When IrLa2 (10-10) (P-3m1) (3.6 Å thin film) is calculated with r²SCAN+SOC, the work function is 2.95 eV.